Relaxed structures from a DFT study of Se on As's site at the As core of the 90° Shockley partial in GaAs (F-43m)

They can include metastable forms and reference structures, such as a clean host or a free molecule. Learned potentials proposed many of the starting structures, and made any amorphous part.

The defect in the dipole's cell (As287Ga288Se, charge -1), relaxed in r2SCAN:
576
Lattice="19.6274 -19.6999 0.0151 21.968 19.6999 -0.0305 0 0 16.0337" pbc="T T T"
As 22.623 -13.536 0.007
Ga 17.998 -12.71 0.008
As 10.975 -10.265 0.015
As 17.967 -10.251 0.008
As 24.878 -10.232 0.004
Ga 20.288 -9.433 0.008
As 20.322 -6.977 0.012
As 27.2 -6.986 0.01
Ga 22.638 -6.15 0.011
Ga 29.501 -6.193 0.027
Ga 8.596 -6.117 0.013
Ga 15.701 -6.143 0.002
As 8.504 -3.66 0.014
As 15.829 -3.686 -0.001
As 22.752 -3.696 0.017
As 29.541 -3.749 0.029
Ga 3.813 -2.864 0.008
Ga 18.19 -2.872 0.007
Ga 25.065 -2.858 0.007
As 18.528 -0.428 0.008
As 25.375 -0.415 0.009
Ga 1.113 0.418 0.014
Ga 20.849 0.418 -0.003
As 28.124 2.819 0.006
As 35.437 2.823 -0.006
As 21.139 2.868 0.006
As 14.358 3 -0.006
Ga 16.642 3.747 0.004
Ga 23.473 3.701 0.007
As 30.591 6.067 0.014
As 16.712 6.182 0.005
As 23.582 6.16 0.004
Ga 32.922 6.939 -0.012
Ga 19.005 6.988 0
Ga 25.911 6.978 0.009
As 12.131 9.418 -0.015
As 19.025 9.436 -0.003
As 25.946 9.439 -0.002
Ga 14.428 10.21 0.016
Ga 21.321 10.263 -0.009
Ga 28.274 10.257 0.003
As 14.405 12.649 0.048
As 21.283 12.718 -0.018
As 28.248 12.723 -0.012
Ga 16.69 13.465 -0.019
Ga 23.584 13.544 -0.019
As 3.453 -0.413 0.073
Ga 7.91 0.4 0.056
Ga 30.532 3.561 0.06
Ga 31.842 -3.03 0.185
Ga 13.887 0.618 0.273
As 32.366 -0.644 0.661
Ga 11.642 0.61 1.306
As 34.679 -0.616 1.717
Ga 12.177 -6.052 1.942
As 12.24 -3.569 1.853
As 10.967 2.932 1.897
Ga 8.703 7.014 1.948
As 16.982 -16.816 1.999
Ga 19.285 -15.983 2.009
As 19.169 -13.531 2.009
As 26.045 -13.504 1.99
Ga 14.463 -12.748 2.01
Ga 21.475 -12.712 2.01
As 14.462 -10.265 2.006
As 21.439 -10.258 2.01
As 28.305 -10.256 1.993
Ga 30.615 -9.506 2.004
Ga 9.814 -9.394 2.022
Ga 16.798 -9.435 2.014
Ga 23.741 -9.428 2.012
As 30.605 -7.082 2.011
As 16.838 -6.967 2.022
As 23.769 -6.978 2.013
As 9.828 -6.9 2.012
Ga 19.175 -6.154 2.018
Ga 26.073 -6.164 2.011
As 5.027 -3.669 2.02
As 19.298 -3.695 2.028
As 26.159 -3.711 2.011
Ga 35.099 -3.027 1.984
Ga 21.634 -2.86 2.019
Ga 28.464 -2.913 2.027
Ga 14.684 -2.81 1.983
As 28.703 -0.455 1.962
As 21.92 -0.409 2.026
Ga 17.498 0.406 2.04
Ga 24.255 0.432 1.996
Ga 39.3 0.434 1.965
As 4.237 2.873 1.997
As 17.716 2.863 2.009
As 24.617 2.876 2.014
Ga 34.138 3.567 1.992
Ga 20.019 3.694 2.013
Ga 26.993 3.677 2.015
Ga 6.491 3.756 1.96
Ga 13.211 3.82 1.971
As 27.078 6.145 2.013
As 34.092 6.07 1.986
As 13.269 6.239 2.002
As 20.128 6.151 2.006
Ga 29.432 6.93 2.025
Ga 15.575 6.981 2.008
Ga 22.436 6.985 2.007
As 15.582 9.416 2.014
As 22.473 9.444 1.999
As 29.462 9.423 2.005
Ga 17.872 10.237 2.002
Ga 24.787 10.273 2
As 17.836 12.683 1.994
As 24.762 12.734 1.99
Ga 20.12 13.521 1.988
Ga 27.081 13.569 1.995
As 20.014 15.973 1.971
Ga 22.291 16.816 1.972
As 21.978 19.273 1.98
Ga 32.891 -6.307 2.098
Ga 7.348 -2.791 2.061
As 15.207 -0.4 2.065
Ga 4.652 0.425 2.062
As 31.688 2.754 2.109
As 32.855 -3.88 2.2
As 7.035 -0.337 2.201
Ga 30.967 0.383 2.391
As 11.755 -0.361 3.636
Ga 35.709 0.412 3.825
Ga 11.192 -2.75 3.914
As 38.093 -0.429 3.891
Ga 9.856 3.803 3.926
As 9.845 6.234 3.945
As 20.439 -16.822 4.012
Ga 22.731 -15.993 4.019
As 15.674 -13.543 4.008
As 22.618 -13.543 4.015
Ga 17.997 -12.718 4.012
Ga 24.909 -12.719 4.01
As 10.979 -10.263 4.021
As 17.971 -10.259 4.013
As 24.865 -10.274 4.013
Ga 27.16 -9.475 4.003
Ga 13.302 -9.389 4.003
Ga 20.29 -9.439 4.014
As 20.328 -6.983 4.017
As 27.156 -7.043 4.013
As 13.322 -6.899 3.983
Ga 29.465 -6.332 4.015
Ga 22.641 -6.152 4.016
Ga 15.679 -6.11 4.024
Ga 8.674 -6.002 4.023
As 29.45 -3.919 4.009
As 36.242 -3.769 4.002
As 22.757 -3.698 4.018
As 15.774 -3.644 4.037
As 8.7 -3.494 4.029
Ga 3.789 -2.877 4.013
Ga 18.157 -2.852 4.031
Ga 25.072 -2.871 4.014
As 3.452 -0.421 4.016
As 25.329 -0.418 4.012
Ga 1.137 0.423 3.991
Ga 27.637 0.395 3.951
As 28.136 2.827 4.039
As 14.283 2.87 3.961
As 21.146 2.872 4.02
As 35.415 2.854 3.972
As 7.572 2.999 3.99
Ga 16.58 3.677 4.006
Ga 23.477 3.708 4.016
Ga 37.751 3.698 3.965
As 16.683 6.131 4.009
As 23.592 6.17 4.012
Ga 32.934 6.942 3.999
Ga 12.136 7.016 4.006
Ga 18.982 6.956 4.009
Ga 25.922 6.995 4.011
As 12.129 9.442 4.012
As 19.013 9.409 4.002
As 25.967 9.463 4.003
Ga 14.441 10.185 4.028
Ga 21.31 10.248 4.003
Ga 28.301 10.299 4.002
As 21.276 12.703 3.992
As 28.308 12.784 3.993
Ga 16.691 13.48 4.002
Ga 23.576 13.532 3.992
As 23.461 15.986 3.979
Ga 18.856 16.818 3.962
As 18.502 -0.408 4.096
Ga 14.053 0.395 4.053
Ga 20.842 0.421 4.058
Ga 30.559 3.602 4.108
As 30.591 6.092 4.059
As 14.429 12.612 4.056
Ga 31.666 -3.053 4.2
Ga 8.071 0.61 4.289
As 31.142 -0.648 4.708
Ga 10.309 0.6 5.33
As 28.871 -0.613 5.805
As 34.813 -0.479 5.864
Ga 39.255 0.419 5.914
As 10.938 2.924 5.909
As 16.958 -16.825 6.004
Ga 19.27 -15.996 6.014
As 19.16 -13.54 6.019
As 26.043 -13.502 6.028
Ga 14.506 -12.702 6.013
Ga 21.468 -12.721 6.021
As 21.432 -10.265 6.021
As 28.308 -10.257 6.007
As 14.485 -10.234 6.003
Ga 30.61 -9.482 6.033
Ga 9.816 -9.394 6.025
Ga 16.817 -9.423 6.016
Ga 23.734 -9.439 6.016
As 30.604 -7.053 6.041
As 16.856 -6.963 6.014
As 23.758 -6.99 6.022
As 9.828 -6.902 6.026
Ga 19.191 -6.151 6.021
Ga 26.064 -6.195 6.021
Ga 12.175 -6.053 6.008
As 5.002 -3.7 6.011
As 19.319 -3.696 6.021
As 26.13 -3.749 6.026
As 12.228 -3.565 6.008
Ga 28.431 -3.017 5.997
Ga 21.656 -2.862 6.027
Ga 35.085 -2.945 5.985
Ga 7.308 -2.811 6.012
As 21.983 -0.415 6.042
Ga 24.303 0.438 6.035
As 4.232 2.879 6.012
As 17.692 2.863 6.021
As 24.616 2.884 6.026
Ga 13.229 3.714 5.975
Ga 20.01 3.686 6.02
Ga 26.975 3.697 6.016
Ga 34.231 3.687 6.016
Ga 6.497 3.758 6.02
As 20.122 6.146 6.016
As 13.254 6.164 5.996
As 27.074 6.161 6.02
As 34.154 6.151 5.999
Ga 15.557 6.947 6.014
Ga 8.708 7.005 5.967
Ga 22.433 6.977 6.015
Ga 29.418 6.972 6.036
As 15.58 9.385 6.024
As 22.469 9.435 6.008
As 29.456 9.45 6.015
Ga 17.87 10.217 6.005
Ga 24.784 10.259 6.007
As 17.844 12.664 5.994
As 24.752 12.718 5.997
Ga 20.12 13.528 5.992
Ga 27.068 13.545 5.992
As 20.012 15.986 5.972
Ga 22.292 16.827 5.98
As 21.981 19.287 5.957
Ga 32.904 -6.305 6.065
As 32.878 -3.875 6.115
Ga 14.64 -2.781 6.064
As 6.752 -0.401 6.095
Ga 4.474 0.416 6.054
Ga 17.318 0.418 6.093
As 31.907 2.819 6.114
As 14.925 -0.331 6.208
Ga 32.578 0.432 6.339
As 10.199 -0.387 7.639
Ga 35.935 0.381 7.845
Ga 10.814 -2.775 7.914
As 38.235 -0.437 7.95
Ga 9.87 3.774 7.929
As 20.428 -16.824 8.023
Ga 22.72 -15.994 8.026
As 15.679 -13.533 8.021
As 22.622 -13.536 8.025
Ga 18 -12.709 8.026
Ga 24.905 -12.674 8.02
As 10.981 -10.253 8.033
As 17.971 -10.248 8.026
As 24.879 -10.231 8.022
Ga 13.314 -9.415 8.013
Ga 20.292 -9.431 8.027
Ga 27.183 -9.429 8.011
As 20.33 -6.973 8.03
As 27.204 -6.983 8.027
As 13.356 -6.942 7.991
Ga 29.509 -6.196 8.042
Ga 8.596 -6.116 8.032
Ga 15.706 -6.138 8.021
Ga 22.649 -6.147 8.031
As 36.24 -3.797 7.973
As 8.503 -3.659 8.033
As 15.835 -3.682 8.019
As 22.773 -3.688 8.035
As 29.562 -3.741 8.037
Ga 3.811 -2.864 8.026
Ga 18.197 -2.867 8.031
Ga 25.098 -2.861 8.036
As 18.542 -0.424 8.034
As 25.512 -0.418 7.974
Ga 1.107 0.417 8.033
Ga 20.87 0.418 8.034
Ga 27.903 0.417 7.974
As 35.444 2.819 7.996
As 7.627 2.881 8.001
As 21.143 2.869 8.027
As 28.184 2.859 7.997
As 14.356 3.001 8.013
Ga 16.639 3.75 8.024
Ga 23.476 3.703 8.031
Ga 37.752 3.708 7.993
As 30.601 6.107 8.03
As 9.838 6.208 7.967
As 16.71 6.184 8.025
As 23.583 6.16 8.024
Ga 12.135 6.986 7.998
Ga 19.003 6.991 8.019
Ga 25.914 6.973 8.028
Ga 32.938 6.956 8.007
As 12.128 9.418 8.013
As 19.023 9.438 8.017
As 25.947 9.436 8.017
Ga 14.436 10.182 8.026
Ga 21.32 10.266 8.01
Ga 28.273 10.259 8.023
As 14.42 12.611 8.045
As 21.281 12.721 8.001
As 28.247 12.724 8.007
Ga 16.694 13.461 7.991
Ga 23.583 13.546 8
As 23.474 16.001 7.988
Ga 18.857 16.799 7.977
As 3.449 -0.413 8.091
Ga 7.909 0.399 8.075
Ga 30.587 3.622 8.071
Ga 31.881 -3.042 8.165
Ga 13.883 0.619 8.293
As 32.463 -0.65 8.56
Ga 11.64 0.611 9.325
As 34.724 -0.617 9.709
As 12.241 -3.568 9.87
As 10.966 2.933 9.915
As 16.976 -16.818 10.019
Ga 19.281 -15.984 10.028
As 19.169 -13.531 10.028
As 26.045 -13.5 10.009
Ga 14.468 -12.748 10.027
Ga 21.476 -12.71 10.028
As 14.467 -10.263 10.024
As 21.444 -10.255 10.028
As 28.303 -10.249 10.013
Ga 30.607 -9.487 10.029
Ga 9.817 -9.393 10.043
Ga 16.802 -9.432 10.032
Ga 23.747 -9.422 10.03
As 30.598 -7.057 10.045
As 16.845 -6.963 10.039
As 23.781 -6.97 10.033
As 9.829 -6.899 10.031
Ga 26.087 -6.151 10.032
Ga 12.179 -6.051 9.96
Ga 19.184 -6.149 10.037
As 5.025 -3.669 10.039
As 19.317 -3.69 10.045
As 26.191 -3.696 10.041
Ga 35.118 -3.032 9.988
Ga 21.66 -2.854 10.041
Ga 14.684 -2.809 10
As 22.004 -0.408 10.033
Ga 24.381 0.418 10.019
Ga 39.272 0.429 9.979
As 4.236 2.875 10.015
As 17.716 2.867 10.027
As 24.642 2.871 10.024
Ga 34.151 3.562 10.002
Ga 20.02 3.698 10.032
Ga 27.016 3.658 10.042
Ga 6.49 3.758 9.978
Ga 13.209 3.821 9.99
As 27.09 6.133 10.025
As 34.1 6.067 10.001
As 13.268 6.24 10.022
As 20.128 6.154 10.024
Ga 29.437 6.937 10.05
Ga 8.702 7.019 9.967
Ga 15.574 6.983 10.029
Ga 22.436 6.986 10.026
As 15.581 9.417 10.038
As 22.472 9.445 10.017
As 29.463 9.427 10.025
Ga 17.869 10.241 10.021
Ga 24.787 10.272 10.018
As 17.831 12.689 10.013
As 24.761 12.734 10.008
Ga 20.116 13.525 10.005
Ga 27.08 13.569 10.014
As 20.005 15.978 9.988
Ga 22.284 16.818 9.99
As 21.96 19.275 9.996
Ga 32.907 -6.353 10.082
As 32.898 -3.944 10.15
Ga 28.505 -2.903 10.05
Ga 7.346 -2.791 10.079
As 15.207 -0.399 10.081
As 28.788 -0.446 10.064
Ga 4.648 0.426 10.08
Ga 17.498 0.409 10.057
As 31.702 2.775 10.11
As 7.031 -0.337 10.22
Ga 31.065 0.387 10.228
As 11.753 -0.362 11.652
Ga 11.191 -2.751 11.93
As 38.079 -0.429 11.922
Ga 35.677 0.386 11.88
Ga 9.856 3.806 11.944
As 20.439 -16.82 12.03
Ga 22.731 -15.988 12.036
As 15.67 -13.55 12.027
As 22.623 -13.536 12.032
Ga 17.994 -12.72 12.03
Ga 24.914 -12.706 12.028
As 10.981 -10.27 12.039
As 17.972 -10.26 12.031
As 24.878 -10.256 12.031
Ga 13.302 -9.392 12.019
Ga 20.293 -9.437 12.032
Ga 27.173 -9.442 12.023
As 20.336 -6.98 12.034
As 27.182 -7.002 12.037
As 13.324 -6.901 11.999
Ga 29.481 -6.226 12.048
Ga 15.681 -6.11 12.04
Ga 22.652 -6.143 12.037
Ga 8.674 -6.003 12.041
As 36.232 -3.76 12.03
As 22.784 -3.69 12.039
As 8.7 -3.494 12.046
Ga 3.784 -2.876 12.031
Ga 18.162 -2.851 12.042
As 3.443 -0.42 12.032
Ga 1.126 0.424 12.007
As 35.401 2.836 11.995
As 14.283 2.869 11.977
As 21.155 2.87 12.029
As 7.572 3.001 12.007
Ga 16.579 3.681 12.024
Ga 23.49 3.699 12.031
Ga 37.738 3.689 11.986
As 16.681 6.136 12.03
As 9.845 6.237 11.962
As 23.596 6.163 12.023
Ga 32.937 6.933 12.017
Ga 12.135 7.023 12.022
Ga 18.981 6.96 12.026
Ga 25.927 6.986 12.024
As 19.011 9.413 12.02
As 12.128 9.45 12.029
As 25.969 9.457 12.016
Ga 21.308 10.251 12.02
Ga 28.302 10.297 12.022
As 21.271 12.707 12.01
As 28.307 12.783 12.011
Ga 16.684 13.49 12.022
Ga 23.572 13.534 12.008
As 23.456 15.988 11.997
Ga 18.849 16.821 11.984
As 29.481 -3.792 12.082
As 15.778 -3.644 12.051
Ga 31.767 -3.093 12.132
Ga 25.106 -2.855 12.056
Se 32.092 -0.679 12.144
As 18.518 -0.408 12.099
As 25.443 -0.415 12.052
Ga 14.052 0.395 12.068
Ga 20.868 0.417 12.051
As 28.145 2.822 12.071
Ga 30.541 3.59 12.116
As 30.598 6.083 12.075
Ga 14.44 10.197 12.052
As 14.421 12.624 12.079
Ga 27.811 0.358 12.187
Ga 8.072 0.612 12.305
Ga 10.309 0.602 13.345
Ga 39.247 0.417 13.94
As 10.939 2.925 13.924
As 16.953 -16.826 14.025
Ga 19.267 -15.995 14.032
As 19.161 -13.539 14.036
As 26.045 -13.497 14.044
Ga 14.492 -12.72 14.03
Ga 21.47 -12.716 14.037
As 21.438 -10.259 14.038
As 14.477 -10.247 14.02
As 28.311 -10.248 14.023
Ga 30.61 -9.462 14.045
Ga 9.816 -9.399 14.041
Ga 16.81 -9.43 14.032
Ga 23.741 -9.424 14.033
As 16.852 -6.969 14.029
As 23.775 -6.973 14.042
As 9.828 -6.906 14.042
Ga 19.187 -6.154 14.035
Ga 26.082 -6.151 14.044
Ga 12.174 -6.055 14.023
As 5.001 -3.7 14.026
As 19.316 -3.7 14.032
As 12.228 -3.567 14.022
Ga 21.654 -2.865 14.036
Ga 35.092 -2.922 14.027
Ga 7.307 -2.811 14.028
As 34.831 -0.462 13.982
As 21.976 -0.418 14.043
Ga 24.299 0.425 14.033
As 4.234 2.881 14.028
As 17.695 2.861 14.033
As 24.62 2.876 14.04
Ga 34.199 3.643 14.036
Ga 13.23 3.715 13.99
Ga 20.013 3.683 14.029
Ga 6.498 3.762 14.036
As 20.124 6.144 14.029
As 34.138 6.119 14.021
As 13.256 6.164 14.009
As 27.072 6.162 14.037
Ga 8.71 7.012 13.982
Ga 15.555 6.957 14.035
Ga 22.436 6.974 14.027
As 22.469 9.433 14.022
As 29.457 9.441 14.032
Ga 17.868 10.223 14.024
Ga 24.784 10.257 14.02
As 17.838 12.669 14.014
As 24.752 12.716 14.01
Ga 20.115 13.53 14.011
Ga 27.068 13.546 14.008
As 20.005 15.988 13.994
Ga 22.287 16.828 13.999
As 21.976 19.288 13.978
As 30.603 -7.03 14.056
Ga 32.898 -6.267 14.091
As 26.188 -3.706 14.06
Ga 14.64 -2.782 14.077
Ga 28.464 -2.794 14.077
As 29.082 -0.454 14.098
As 6.752 -0.4 14.109
Ga 4.473 0.417 14.067
Ga 17.322 0.416 14.096
As 31.859 2.763 14.119
Ga 26.981 3.7 14.05
Ga 29.42 6.959 14.056
As 15.576 9.398 14.05
As 32.873 -3.831 14.152
As 14.927 -0.332 14.218
Ga 32.495 0.375 14.362
As 10.2 -0.387 15.654
Ga 10.815 -2.775 15.929
Ga 27.729 0.36 15.908
Ga 35.953 0.394 15.927
Ga 9.872 3.775 15.944
As 20.43 -16.824 16.038
Ga 22.721 -15.994 16.041
As 15.676 -13.532 16.039
Ga 24.905 -12.674 16.036
Ga 13.307 -9.424 16.028
Ga 27.181 -9.43 16.028
As 13.352 -6.948 16.006
As 36.234 -3.796 16.008
As 38.245 -0.437 15.99
As 7.629 2.882 16.016
Ga 37.747 3.711 16.011
As 9.84 6.209 15.98
Ga 12.138 6.986 16.01
As 23.476 16 16.002
Ga 18.853 16.798 16.006
